Simulation summary

Compound  Case  Method  Result
ferroelectric Ta$_2$Bi$_2$SrO$_9$  phosphorus replacing bismuth (PBi)  DFT (r2SCAN)  shortest P–O bond length, q = +2 1.52 Å; Δr(P) from the lattice site, q = +2 0.76 Å; shortest P–O bond length, q = 0 1.48 Å; Δr(P) from the lattice site, q = 0 0.80 Å
rhombohedral YOF  phosphorus replacing yttrium (PY)  hybrid DFT (HSE06)  shortest P–O bond length, q = -2 1.73 Å; Δr(P) from the lattice site, q = -2 1.00 Å